Simulation summary

1. BaIn<sub>2</sub>Br<sub>4</sub> [Pmmn]: r²SCAN+rVV10 m<sub>h</sub>* along the heaviest direction 1.43 m₀, VB1–VB2 splitting at the VBM 1.05 eV, closest approach in energy of the next band to the lowest conduction band in the vicinity of the CBM 0.26 eV, closest approach in energy of the top valence band to the next lower band around the VBM 0.95 eV
2. lithium tetrachloroiodate [P4/n]: r²SCAN+D4 static dielectric constant 8.5